Within r²SCAN+rVV10, BrHfLuN2 (space group R-3m) is found to have an E_f of -2.05 eV atom⁻¹.

beta1-PdZn was studied in DFT (r2SCAN), where its E_f equals -0.60 eV atom⁻¹.

Ag2Mo3O10 (space group Fmm2) was studied in DFT (r2SCAN), where its E_f equals -1.64 eV atom⁻¹.

Within DFT (r2SCAN), InLaTl (space group P63/mmc) (no spin) is found to have an E_f of -0.52 eV atom⁻¹.

Within DFT (r2SCAN), CoFe3Ir3Mn (space group R-3m) is found to have an E_f of -0.23 eV atom⁻¹.

Within DFT (PBE), ErRh4B4 (space group P42/nmc) is found to have an E_f of -0.59 eV atom⁻¹.

Within PBE0, ClHe4NaO4 (space group F-43m) is found to have an E_f of -0.29 eV atom⁻¹.

Ba2BrF2I (space group P4mm) was studied in DFT (r2SCAN), where its E_f equals -3.31 eV atom⁻¹.